Computed values

| crystal | system | theory | remark | transition state energy ETS (referenced to the free gas and pristine glass) [eV] | Ea (from the molecule's lowest state next to the bond) [eV] |
|---|---|---|---|---|---|
| amorphous SiO2 of low density | reaction Si-O + HCl → Si-Cl + H-O of one molecule with one Si-O bond, at one 1.62 Å bond picked as typical, with the attacked Si bonded to 4 O, and the leaving O to 2 Si at an angle of 123° to the bond | rev-vdW-DF2 on r2SCAN+rVV10 geometries | barely checked against measurements; the glass is a bond-switching model; probably about 0.2 eV too low, to judge by coupled cluster on molecules | 1.68 | 2.01 |